DFT results

r2SCAN on r2SCAN+rVV10 geometries predicts that an O atom (bonded to H and O; donating an H bond to O) of intact adsorbed H2O2 on dried amorphous SiO2, with strained, exposed Si and 1.4 free OH per nm² (coverage 0.69 per nm²) (remark: one small patch, and a learned potential made the glass; the surface is metastable, as it has a lower form; less sure, as electrons probably drifted into a level that the hole pulls down) has an O Bader charge (core-hole state, incl. hole charge) of -0.34 e and a screening electrons gained by the adsorbate with the core hole (Bader count, which overstates charge transfer) of 0.37.